## MnS (I-4m2, no. 119)
r²SCAN+rVV10 results
largest single-site spin moment (m_max): 4.241 μ_B
experiment: MnS (α, Fm-3m): ordered moment = 5 μB (for Mn, low temperature, neutron diffraction)

## HfPt6Cu (P4/mmm)
BEEF-vdW results
DOS near EF (about ±0.4 eV): 0.787 states/eV per atom

## BaSr2O3 (Immm)
DD-r²SCANH results
computed width of the largest electronic gap close to EF: 5.100 eV
computed gap between the highest occupied and lowest unoccupied levels: 5.100 eV

## La2Pt3SnSi4 (C222, no. 21), Pb_Si (site 2 of 3), 1 in 12
mBEEF results
remark: doubtful: it includes the strain energy of another functional's geometry
substitution energy E_sub: 2.0 eV

## PtSiS (Pca2_1, no. 29)
WC results
remark: doubtful: it includes the strain energy of another functional's geometry
formation enthalpy: -0.8 eV per atom

## tetragonal YC2 (I4/mmm), Lu substituting for Y, 1 in 8
DFT-HSE06 results
substitution energy E_sub: 0.2 eV

## ZrTi6Ge4 (R-3m, no. 166)
WC results
remark: doubtful: it includes the strain energy of another functional's geometry
formation enthalpy: -0.7 eV per atom

## Au2Cu2Sn3Bi (P3m1, no. 156), (11-20) surface plane, 8.6 Å film
DFT-PBEsol results
remark: doubtful
DOS near EF (about ±0.2 eV): 0.428 states/eV per atom

## Ag2GaAlO4 (I-4), Zn substituting for Ga, 1 in 4
DFT (LDA) results
total magnetization of the cell: 0.998 μ_B
largest single-site spin moment (m_max): 0.080 μ_B

## HfTa3C2 (P63/mmc)
vdW-DF results
DOS near EF (about ±0.4 eV): 0.581 states/eV per atom

## La4RuZn2 (C2/m, no. 12), Pd_Ru, 1 in 4
DFT-r2SCAN results
a: 11.90 Å
cell parameter along the b axis: 5.244 Å
c-axis lattice parameter: 7.896 Å
average distance from the dopant site to its 8 nearest neighbors: 2.990 Å
relative change in volume per atom: 0.268 %

## Ti2W2CN (I-4m2, no. 119), (100) surface plane, 6.3 Å film
PBEsol+DMFT results
largest local d moment surviving at long times in the paramagnet: 0.177 μ_B
highest instantaneous on-site magnetic moment of the d electrons: 1.561 μ_B
m*/m_band: 1.110